Computed values

- scandium molybdenum oxide Sc$_{2}$MoO$_{6}$ (#150): r2SCAN+rVV10 CB to CB+1 separation ΔE at the CBM k-point 0.50 eV, minimum energy spacing between the highest and second-highest valence bands near the band edge 0.00 eV, minimum eigenvalue of the hole effective-mass tensor 3.16 mₑ, hole effective mass in the heaviest direction 7.73 mₑ, energy separation between the VBM and the opposite-spin valence band edge 0.00 eV, energy separation to the next band at the valence band maximum 0.11 eV
- scandium rhodium oxide Sc$_{3}$RhO$_{6}$ (#148): r2SCAN+rVV10 CB to CB+1 separation ΔE at the CBM k-point 0.32 eV, minimum energy spacing between the highest and second-highest valence bands near the band edge 0.04 eV, minimum eigenvalue of the hole effective-mass tensor 3.25 mₑ, hole effective mass in the heaviest direction 4.51 mₑ, energy separation between the VBM and the opposite-spin valence band edge 0.00 eV, energy separation to the next band at the valence band maximum 0.09 eV
- monoclinic terbium oxyhydroxide: DFT-r2SCAN CB to CB+1 separation ΔE at the CBM k-point 0.62 eV, minimum energy spacing between the highest and second-highest valence bands near the band edge 0.37 eV, minimum eigenvalue of the hole effective-mass tensor 1.02 mₑ, hole effective mass in the heaviest direction 10.52 mₑ, energy separation between the VBM and the opposite-spin valence band edge 0.00 eV, energy separation to the next band at the valence band maximum 0.47 eV
- zinc-blende beryllium sulfide: r2SCAN+rVV10 CB to CB+1 separation ΔE at the CBM k-point 1.80 eV, minimum energy spacing between the highest and second-highest valence bands near the band edge 0.00 eV, minimum eigenvalue of the hole effective-mass tensor 0.67 mₑ, hole effective mass in the heaviest direction 0.67 mₑ, energy separation between the VBM and the opposite-spin valence band edge 0.00 eV, energy separation to the next band at the valence band maximum 0.00 eV
- RbLaW$_{2}$O$_{8}$ (rubidium lanthanum tungstate) (#12): r2SCAN+rVV10 CB to CB+1 separation ΔE at the CBM k-point 0.19 eV, minimum energy spacing between the highest and second-highest valence bands near the band edge 0.04 eV, minimum eigenvalue of the hole effective-mass tensor 2.59 mₑ, hole effective mass in the heaviest direction 23.67 mₑ, energy separation between the VBM and the opposite-spin valence band edge 0.00 eV, energy separation to the next band at the valence band maximum 0.20 eV
- alpha-hafnium tungstate: r2SCAN+rVV10 CB to CB+1 separation ΔE at the CBM k-point 0.01 eV, minimum energy spacing between the highest and second-highest valence bands near the band edge 0.00 eV, minimum eigenvalue of the hole effective-mass tensor 6.95 mₑ, hole effective mass in the heaviest direction 6.95 mₑ, energy separation between the VBM and the opposite-spin valence band edge 0.00 eV, energy separation to the next band at the valence band maximum 0.00 eV
- CsBSe$_{3}$ (#14): DFT-r2SCAN CB to CB+1 separation ΔE at the CBM k-point 0.11 eV, minimum energy spacing between the highest and second-highest valence bands near the band edge 0.07 eV, minimum eigenvalue of the hole effective-mass tensor 1.39 mₑ, hole effective mass in the heaviest direction 2.18 mₑ, energy separation between the VBM and the opposite-spin valence band edge 0.00 eV, energy separation to the next band at the valence band maximum 0.24 eV
- Mg$_{2}$SnGeP$_{4}$ (#82): r2SCAN+rVV10 CB to CB+1 separation ΔE at the CBM k-point 0.22 eV, minimum energy spacing between the highest and second-highest valence bands near the band edge 0.06 eV, minimum eigenvalue of the hole effective-mass tensor 0.51 mₑ, hole effective mass in the heaviest direction 0.67 mₑ, energy separation between the VBM and the opposite-spin valence band edge 0.00 eV, energy separation to the next band at the valence band maximum 0.12 eV
- Sc4C3 (I-43d): DFT-r2SCAN CB to CB+1 separation ΔE at the CBM k-point 0.00 eV, minimum energy spacing between the highest and second-highest valence bands near the band edge 0.00 eV, minimum eigenvalue of the hole effective-mass tensor 0.21 mₑ, hole effective mass in the heaviest direction 0.21 mₑ, energy separation between the VBM and the opposite-spin valence band edge 0.00 eV, energy separation to the next band at the valence band maximum 0.00 eV
- rubidium copper thorium telluride RbCuThTe$_{3}$ (#63): r2SCAN+rVV10 CB to CB+1 separation ΔE at the CBM k-point 0.36 eV, minimum energy spacing between the highest and second-highest valence bands near the band edge 0.17 eV, minimum eigenvalue of the hole effective-mass tensor 0.32 mₑ, hole effective mass in the heaviest direction 6.50 mₑ, energy separation between the VBM and the opposite-spin valence band edge 0.00 eV, energy separation to the next band at the valence band maximum 0.25 eV
- olivine-type LiScSiO$_{4}$: r2SCAN+rVV10 CB to CB+1 separation ΔE at the CBM k-point 0.16 eV, minimum energy spacing between the highest and second-highest valence bands near the band edge 0.00 eV, minimum eigenvalue of the hole effective-mass tensor 1.30 mₑ, hole effective mass in the heaviest direction 30.6 mₑ, energy separation between the VBM and the opposite-spin valence band edge 0.00 eV, energy separation to the next band at the valence band maximum 0.11 eV
- zinc zirconium niobium oxide ZnZrNb$_{2}$O$_{8}$ (#3): r2SCAN+rVV10 CB to CB+1 separation ΔE at the CBM k-point 0.26 eV, minimum energy spacing between the highest and second-highest valence bands near the band edge 0.17 eV, minimum eigenvalue of the hole effective-mass tensor 2.34 mₑ, hole effective mass in the heaviest direction 9.35 mₑ, energy separation between the VBM and the opposite-spin valence band edge 0.00 eV, energy separation to the next band at the valence band maximum 0.38 eV
- ordered Ge$_{0.5}$Si$_{0.5}$S$_{2}$ (#82): DFT-r2SCAN CB to CB+1 separation ΔE at the CBM k-point 1.32 eV, minimum energy spacing between the highest and second-highest valence bands near the band edge 0.19 eV, minimum eigenvalue of the hole effective-mass tensor 1.53 mₑ, hole effective mass in the heaviest direction 1.63 mₑ, energy separation between the VBM and the opposite-spin valence band edge 0.00 eV, energy separation to the next band at the valence band maximum 0.58 eV
- HoCrO3 (Pnma): r2SCAN+rVV10 CB to CB+1 separation ΔE at the CBM k-point 0.03 eV, minimum energy spacing between the highest and second-highest valence bands near the band edge 0.00 eV, minimum eigenvalue of the hole effective-mass tensor 4.19 mₑ, hole effective mass in the heaviest direction 4.88 mₑ, energy separation between the VBM and the opposite-spin valence band edge 0.00 eV, energy separation to the next band at the valence band maximum 0.00 eV
- potassium copper vanadium sulfide KCu$_{2}$VS$_{4}$ (#40): DFT-r2SCAN CB to CB+1 separation ΔE at the CBM k-point 0.08 eV, minimum energy spacing between the highest and second-highest valence bands near the band edge 0.00 eV, minimum eigenvalue of the hole effective-mass tensor 1.29 mₑ, hole effective mass in the heaviest direction 3.51 mₑ, energy separation between the VBM and the opposite-spin valence band edge 0.00 eV, energy separation to the next band at the valence band maximum 0.12 eV
- MgSeO$_{4}$ (magnesium selenate) (#63): DFT-r2SCAN CB to CB+1 separation ΔE at the CBM k-point 1.20 eV, minimum energy spacing between the highest and second-highest valence bands near the band edge 0.11 eV, minimum eigenvalue of the hole effective-mass tensor 1.10 mₑ, hole effective mass in the heaviest direction 11.54 mₑ, energy separation between the VBM and the opposite-spin valence band edge 0.00 eV, energy separation to the next band at the valence band maximum 0.65 eV
- hieratite (potassium hexafluorosilicate): r2SCAN+rVV10 CB to CB+1 separation ΔE at the CBM k-point 2.55 eV, minimum energy spacing between the highest and second-highest valence bands near the band edge 0.00 eV, minimum eigenvalue of the hole effective-mass tensor 8.23 mₑ, hole effective mass in the heaviest direction 8.23 mₑ, energy separation between the VBM and the opposite-spin valence band edge 0.00 eV, energy separation to the next band at the valence band maximum 0.00 eV
- Zn2BeO3 (Cmc21): r2SCAN+rVV10 CB to CB+1 separation ΔE at the CBM k-point 4.18 eV, minimum energy spacing between the highest and second-highest valence bands near the band edge 0.01 eV, minimum eigenvalue of the hole effective-mass tensor 1.13 mₑ, hole effective mass in the heaviest direction 3.49 mₑ, energy separation between the VBM and the opposite-spin valence band edge 0.00 eV, energy separation to the next band at the valence band maximum 0.04 eV
- rock-salt CaO (Fm-3m): r2SCAN+rVV10 CB to CB+1 separation ΔE at the CBM k-point 4.76 eV, minimum energy spacing between the highest and second-highest valence bands near the band edge 0.00 eV, minimum eigenvalue of the hole effective-mass tensor 1.39 mₑ, hole effective mass in the heaviest direction 1.39 mₑ, energy separation between the VBM and the opposite-spin valence band edge 0.00 eV, energy separation to the next band at the valence band maximum 0.00 eV
- NaScSnO4 (Pmc21): r2SCAN+rVV10 CB to CB+1 separation ΔE at the CBM k-point 1.03 eV, minimum energy spacing between the highest and second-highest valence bands near the band edge 0.00 eV, minimum eigenvalue of the hole effective-mass tensor 3.40 mₑ, hole effective mass in the heaviest direction 23.94 mₑ, energy separation between the VBM and the opposite-spin valence band edge 0.00 eV, energy separation to the next band at the valence band maximum 0.11 eV
- Na$_{2}$SnTeO$_{6}$ (#14): DFT-r2SCAN CB to CB+1 separation ΔE at the CBM k-point 2.75 eV, minimum energy spacing between the highest and second-highest valence bands near the band edge 0.00 eV, minimum eigenvalue of the hole effective-mass tensor 3.47 mₑ, hole effective mass in the heaviest direction 6.18 mₑ, energy separation between the VBM and the opposite-spin valence band edge 0.00 eV, energy separation to the next band at the valence band maximum 0.01 eV
- Mg$_{2}$GeO$_{4}$ (magnesium orthogermanate) (#227): r2SCAN+rVV10 CB to CB+1 separation ΔE at the CBM k-point 1.50 eV, minimum energy spacing between the highest and second-highest valence bands near the band edge 0.00 eV, minimum eigenvalue of the hole effective-mass tensor 2.50 mₑ, hole effective mass in the heaviest direction 2.50 mₑ, energy separation between the VBM and the opposite-spin valence band edge 0.00 eV, energy separation to the next band at the valence band maximum 0.00 eV
- cristobalite-type boron arsenate: r2SCAN+rVV10 CB to CB+1 separation ΔE at the CBM k-point 2.98 eV, minimum energy spacing between the highest and second-highest valence bands near the band edge 0.00 eV, minimum eigenvalue of the hole effective-mass tensor 2.55 mₑ, hole effective mass in the heaviest direction 3.39 mₑ, energy separation between the VBM and the opposite-spin valence band edge 0.00 eV, energy separation to the next band at the valence band maximum 0.30 eV
- magnesium mercury sulfide Mg$_{2}$HgS$_{3}$ (#43): DFT-r2SCAN CB to CB+1 separation ΔE at the CBM k-point 1.11 eV, minimum energy spacing between the highest and second-highest valence bands near the band edge 0.00 eV, minimum eigenvalue of the hole effective-mass tensor 0.84 mₑ, hole effective mass in the heaviest direction 8.33 mₑ, energy separation between the VBM and the opposite-spin valence band edge 0.00 eV, energy separation to the next band at the valence band maximum 0.03 eV